Simulation summary

| compound | symmetry | theory | formation energy per atom [eV/atom] |
|---|---|---|---|
| RbLiSe | P4/nmm | PET-OMat-S+D3(BJ) (machine-learned potential) | -1.25 |